{"formula": "Li₃Ag₂(110) surface", "sg": "P4/mmm", "case": "4.5 Å slab", "xc": "PBEsol", "remark": "doubtful", "density of states within about 0.2 eV of the Fermi level [states/eV per atom]": 0.312}
{"formula": "NaCaHSiO₄", "sg": "P2₁", "xc": "r²SCAN", "theoretical widest gap near the Fermi level [eV]": 5.289, "theoretical gap between filled and empty levels [eV]": 5.289}
{"formula": "Ti₃GeO₈", "sg": "C2/m", "xc": "LDA (VWN)", "theoretical band gap [eV]": 1.33}
{"formula": "GaAl4P3As2", "sg": "Imm2", "xc": "PET-MAD-S 1.6 (machine-learned potential)", "volume [Å³/atom]": 21.4}
{"formula": "ScAlTaVO₈", "sg": "I-4", "xc": "PBEsol+U", "remark": "doubtful: it includes the strain energy of another functional's geometry", "energy of mixing from Sc2TaVO8 and Al2TaVO8 in the I-4 structure [meV/atom]": 67.68}
{"formula": "Ti₂TaWSi₄", "sg": "Pmm2", "xc": "PET-MAD-S 1.6 (machine-learned potential)", "remark": "doubtful: it relaxed to a cell whose proportions differ from the given one's by over 8%", "volume [Å³/atom]": 14.7}
{"formula": "SnSiGe₂", "sg": "P-4m2", "case": "neutral Sn vacancy, 32-atom supercell, referenced to the pure elements", "xc": "WC", "remark": "doubtful: it includes the strain energy of another functional's geometry", "formation energy [eV]": 1.65}
{"formula": "Sc₃Ga₂N₅", "sg": "C2/m", "xc": "PBE", "mean electronic relative permittivity": 9.711}